crystal	case	theory	remark	result
m-HfO₂ (110) slab in vacuum (P21/c, 8 cation layers)	38 Å² surface cell, 2 × (one O swapped for 2 F) on each of the top and bottom faces	r2SCAN+rVV10	the same calculation in HSE06 missed its lab check; the k-mesh can miss a band edge	ionisation energy from the bulk band edge (mean of both faces) 9.83 eV
crystalline BBr₃	crystalline molecular solid, P63/m symmetry, primitive-cell Z = 2	PBE0-D4//rev-vdW-DF2	the same calculation in rev-vdW-DF2 missed its lab check on differences between like compounds	vibrationless sublimation energy Δ_subE at 0 K 54.7 kJ/mol; ΔH_sub(298 K) 49.8 kJ/mol; change in D4 dispersion energy on sublimation (static, gas minus crystal) 58.9 kJ/mol
two-atom system of uncharged Li and Cd in free space	lowest electronic state found, head-on collision, vs. center-of-mass energy	scalar-relativistic Hartree-Fock	not checked against measurements	minimum internuclear distance at a collision energy of 1000 eV 0.3282 angstrom; minimum internuclear distance at a collision energy of 3000 eV 0.1953 angstrom
Si(100)-(2×1) with one Si–OH and one Si–H per dimer and all Si–OH sites along the same edge of the row	inhibitor layer of butanethiol (bound by BuSH + OH* → C4H9S* + H2O), A = 1.18 nm², θ = 0.8 molecules nm⁻²	r2SCAN+rVV10	this layer may not form	average length of the S–Si bonds anchoring the molecules to the surface 2.15 angstrom; average Bader charge on each molecule's largest adsorbed fragment -0.67 e; change in surface dipole moment per simulation cell from the uninhibited surface (positive when its positive end faces outward) 0.06 e Å
aqueous Ge-Si scission with OH⁻ as the etching species (Ge(SiH₃)(OH)₂-SiH₃ cluster for SiGe)	plus 3 explicit H2O, etchant conc. 1 M, proceeding associatively	ωB97M-V/SMD//B3LYP-D4	this method missed its lab check; ωB97M-V's barriers for Ge and SiGe are far above those from measured etch rates	free energy of activation ΔG_act (25 °C, max. rise from reactants or any prior minimum) 77.1 kJ/mol; log₁₀(k_TST/s⁻¹) per bond (25 °C, [etchant] = 1 M) -0.7; log10 of the dilute-limit bimolecular TST rate constant per bond in M⁻¹ s⁻¹ at 25 °C -0.7
N on O's site in amorphous In-Ga-Zn oxide (In:Ga:Zn = 10:1:1)	at an O site originally bonded to In at 2.11 Å, In at 2.18 Å, In at 2.20 Å, In at 2.44 Å	HSE06	a learned potential made the glass; not checked against measurements, and a related check on crystals missed; a single hole may be bound too weakly; one site in one model	(0/1+) thermodynamic transition level below the conduction band edge -0.17 eV; (1-/0) thermodynamic transition level below the conduction band edge 0.40 eV; (0/1+) thermodynamic transition level above the valence band edge 2.10 eV; (1-/0) thermodynamic transition level above the valence band edge 1.53 eV
a-SiO₂ with a surface fluorine concentration of 4.1 at./nm²	etch step (*O)2SiF2 + COF2(g) → (*O)SiF3 + *OCOF (COF2 breaking the Si-O back bond), at the Si atom initially bonded to two F (1.56, 1.58 Å) and two O (1.60, 1.61 Å), 1.61 Å bond cleaved, 1.45 nm² surface cell	r2SCAN+rVV10	not checked against measurements; one patch of a glass that a learned potential made; one site of one small amorphous model; the surface is metastable, as it has a lower form	adsorption energy of the pre-reaction complex (negative if exothermic) -0.37 eV; ΔE (separated reactants → product) -0.22 eV; ΔE_rxn (separated reactants → product, best site found) -0.46 eV
first transition state in the aqueous cleavage of the Si-F bond of Si(SiH3)3-F (a cluster model of silicon after a halogen's etch) by water (helped by F⁻)	3 further explicit waters, etchant at 1 mol/L, associative path; at this point: Si-O forms and 2 H transfers	ωB97M-V/SMD//B3LYP-D4	-	Si-F Wiberg bond order (bond to the leaving group) 0.34; IAO partial charge of the central Si 0.60 e; IAO atomic charge on the departing F atom -0.70 e; Wiberg index of the developing Si···O bond 0.47
AlF* + H* → Al* + HF* on the Mo(110) surface	-	rev-vdW-DF2	this method puts whole depositions too far uphill	reaction energy E_rxn, non-interacting separate adsorbates 2.34 eV
amorphous mixed oxide of indium, gallium and zinc in the atomic proportions 2:1:1	In atom (bonded to 6 O at 2.14 to 2.28 Å), pristine, quenched model 5	r2SCAN	such values missed their lab check, which had only other elements; a learned potential made the glass	¹¹⁵In nuclear quadrupole coupling constant (C_Q) 142 MHz; quadrupolar asymmetry 0.75
the reaction CH3N(CH3)CH2CHN(CH3)CH3* + O* → CH3N(CH3)CH2CN(CH3)CH3* + OH* on Ni(111)	-	r2SCAN+rVV10//rev-vdW-DF2	not checked against measurements	reaction energy E_rxn, non-interacting separate adsorbates -0.22 eV
MoF₆ on the fully Si–OH terminated 4H-SiC(0001) surface	molecular adsorption, coverage 1.02 nm⁻²	rev-vdW-DF2//r2SCAN+rVV10	not checked against measurements; the gap nearly closes, so it's sensitive to the cell and method; an idealized termination	E_slab+ads − E_slab − E_ads,free -0.25 eV